{"compound": "Al substituting for Ru at the Σ3 (111)[1-10] symmetric tilt grain boundary in CsCl-type RuAl", "system": "solute coverage 1.62 atoms/nm²", "method": "DFT (PBEsol)", "remark": "not checked against measurements", "E_seg at the most stable site vs. the same site type in bulk RuAl (negative if bound) [eV]": -0.64}